- CaNb2O6 (C2/m): r²SCAN Ca-site bond length averaged over the 6 nearest neighbours 2.383 Å
- CaSrBaTeO6 (Cm, No. 8): PBEsol Ca-site bond length averaged over the 6 nearest neighbours 2.264 Å